Simulation summary

## atomic H on the Ni-terminated δ-Ni2Si(100) surface, axes b < a < c, 1.9 H atoms/nm², most stable site
rev-vdW-DF2 results
wavenumber ν̃ of the lowest of three localised hydrogen vibrations in a static lattice: 288 cm-1
middle of three vibrational eigenfrequencies with only the H atom free to move: 1049 cm-1
highest of the three vibrational frequencies of H (host atoms fixed): 1288 cm-1